When SrY4Se5 [C2/m] is calculated with PET-OMat-S (machine-learned potential), the volume is 25.2 Å³ per atom. When neutral Li at an interstitial site in RbIrPoO6 [P312, trigonal] (pure-element reservoirs, 27-atom supercell) is calculated with LDA (remark: doubtful: it includes the strain energy of another functional's geometry), the defect formation energy is -2.45 eV. We ran r2SCAN on a neutral Zn vacancy (3-fold site) in MgZn2WO6 [R3] (40-atom cell) and found that its net spin moment of the cell is 2 μB and its largest spin moment on one atom is 0.324 μB. When BaPdS6 [P-1, triclinic] is calculated with r2SCAN, the volume is 30.0 Å³ per atom.